NaRuPb<sub>2</sub>O<sub>6</sub> (P2<sub>1</sub>/c), (001) surface, 4.0 Å thick layer
functional: HSE06
electron affinity: 4.51 eV

CsRbBr<sub>2</sub>F<sub>2</sub> (I4mm), (100) surface, 8.3 Å thick layer
functional: r²SCAN+D3(BJ)
electron affinity: 2.93 eV

Ti4Co5Ag (P4/mmm), (110) surface, 8.4 Å film
functional: r²SCAN
work function Φ: 4.35 eV

Mg<sub>2</sub>CuAl (P4mm), (110) surface, 6.4 Å thick layer
functional: EAM (force field)
surface energy: 0.69 J m-2

beta-bismuth orthoniobate, point defect Fe<sub>Bi</sub> (7-fold site), 1 out of 4
functional: BEEF-vdW
remark: doubtful: it includes the strain energy of another functional's geometry
substitution energy E<sub>sub</sub>: 1.48 eV

yttrium orthoniobate (I4<sub>1</sub>/amd)
functional: PET-MAD-S 1.6 (machine-learned potential)
K<sub>0</sub>: 132 GPa

CuBiSeTe (R-3m), 2D sheet, 2-layer
functional: HSE06+D3
cleavage energy: 0.22 J m-2

Al<sub>6</sub>PAs<sub>3</sub>Sb<sub>2</sub> (Pm), point defect V<sub>As</sub><sup>×</sup> (site 2 of 3), supercell of 24 atoms
functional: r²SCANh
remark: doubtful: a missing or small moment may come from starting with too little spin, or none
computed highest occupied to lowest unoccupied eigenvalue gap: 0.000 eV
net spin magnetic moment per cell: 0.000 μ_B
maximum atom-resolved spin moment: 0.000 μ_B

Sn<sub>3</sub>Sb<sub>2</sub>As (I4/mmm), point defect V<sub>Sn</sub><sup>×</sup> (next to 1 As and 5 Sb), supercell of 30 atoms
functional: r²SCAN
mean radial shift ⟨Δr⟩ of the defect's first neighbours (negative if inward): -0.017 angstrom
greatest distance moved by any host atom: 0.152 angstrom

Mo2CrPtN (P4/mmm), neutral Pt vacancy, 30-atom cell, from the pure elements
functional: PBEsol
E<sub>form</sub>: 2.96 eV

PtO2 (Pa-3), (001) surface, 9.8 Å film
functional: PBEsol
surface energy: 1.56 J m-2

V<sub>2</sub>FeGa (Ama2), (110) surface, 5.6 Å thick layer
functional: r²SCAN
remark: doubtful
surface energy: 1.99 J m-2